{"formula": "GaInSc2O6", "sg": "Cm", "case": "ordering with Cm symmetry, 57% of pairs unlike", "xc": "vdW-DF-cx", "remark": "doubtful: it includes the strain energy of another functional's geometry", "total energy with respect to the Cm configuration with 29% unlike-atom pairs [meV/atom]": -4.965}